Computed values

Compound & System & Method & Remark & Average energy of the lowest majority-spin Ti d-like level in the conduction band referenced to the VBM [eV] & Bottom of the lowest majority-spin Ti d level in the conduction band, above the valence band edge [eV] & Upper edge of the lowest majority-spin Ti d band in the conduction band, above the VBM [eV] & Occupied fraction of the lowest Ti d-derived majority-spin level inside the conduction band [%] & Localization on Ti of the lowest majority-spin Ti d level in the CB [%] \\
\hline
P63mc phase of GaN incorporating 2.7×10²¹ Ti atoms per cm³ in place of 6.25% of its Ga atoms & periodic array of neutral dopants, at the undoped r2SCAN lattice, site symmetry m, no spin-orbit coupling & r²SCAN & not checked against measurements; another form is close in energy, and other methods may prefer it; dopant states pin the Fermi level, so the carrier count is an estimate & 3.31 & 2.93 & 3.79 & 46 & 82 \\